DFT results

TiSe2 (R-3m) | r2SCAN+rVV10 | calculated layer band gap 0.00 eV
CdPSe2S (C2/m) | r2SCAN+rVV10 | calculated layer band gap 2.06 eV | calculated layer least direct gap 2.45 eV
ZrNAt (No. 59) | HSE06 | calculated layer band gap 1.68 eV
Hf(SeO₄)₂ (No. 164) | HSE06 | calculated layer band gap 6.00 eV
C₄H₈ClCuOS (No. 14) | HSE06 | calculated layer band gap 4.78 eV
PbMo2O5(SeO3)2 (P-1) | HSE06 | calculated layer band gap 3.74 eV
NiRh₂F₁₁ (No. 45) | HSE06 | calculated layer band gap 0.43 eV
Sr2Co3 (P-3m1) | r2SCAN+rVV10 | calculated layer band gap 0.00 eV
Mn3PtS8 (R-3m) | HSE06 | calculated layer band gap 1.20 eV
ZnSb₂F₁₂ (No. 2) | HSE06 | calculated layer band gap 6.84 eV
PdP₂S₆ (No. 5) | r2SCAN+rVV10 | calculated layer band gap 0.92 eV | calculated layer least direct gap 1.17 eV
SnGeTe2 (Pnma) | HSE06 | calculated layer band gap 1.96 eV
CsC₃N₃Se₃ (No. 15) | HSE06 | calculated layer band gap 2.45 eV
PtS2 (P-3m1) | HSE06 | calculated layer band gap 2.70 eV
HfSeS (No. 12) | r2SCAN+rVV10 | calculated layer band gap 0.99 eV | calculated layer least direct gap 1.10 eV | calculated layer band gap with spin-orbit coupling 0.92 eV
Ag₂OsBr₆ (No. 148) | HSE06 | calculated layer band gap 1.34 eV
MoO3 (Pnma) | r2SCAN+rVV10 | calculated layer band gap 2.20 eV | calculated layer least direct gap 3.11 eV
MnPt₃O₈ (No. 166) | HSE06 | calculated layer band gap 2.97 eV
Mg₂Al₂Te₂Se₃ (No. 164) | HSE06 | calculated layer band gap 2.81 eV
CuSb₂F₁₂ (No. 2) | HSE06 | calculated layer band gap 4.72 eV
TaTe₄I (No. 2) | HSE06 | calculated layer band gap 0.91 eV
Cu₂Cd₃Br₈ (No. 12) | HSE06 | calculated layer band gap 3.41 eV
RbPCl₄ (No. 12) | HSE06 | calculated layer band gap 4.49 eV
Zn₂InF₈ (No. 2) | HSE06 | calculated layer band gap 0.81 eV
ThTe₂I₂ (No. 12) | HSE06 | calculated layer band gap 2.23 eV
YBiOS₂ (No. 129) | HSE06 | calculated layer band gap 1.15 eV
TaS₂ (No. 194) | r2SCAN+rVV10 | calculated layer band gap 0.00 eV
ZrGeTeSe₃ (No. 36) | HSE06 | calculated layer band gap 1.55 eV
NbS₂ (No. 160), layer: kind 1 of 3 | r2SCAN+rVV10 | calculated layer band gap 0.27 eV | calculated layer least direct gap 0.38 eV
HgC₄N₂H₄Cl₂ (No. 12) | HSE06 | calculated layer band gap 3.61 eV
BS (No. 166) | r2SCAN+rVV10 | calculated layer band gap 3.25 eV | calculated layer least direct gap 3.82 eV
FeGeF₄ (No. 15) | HSE06 | calculated layer band gap 3.91 eV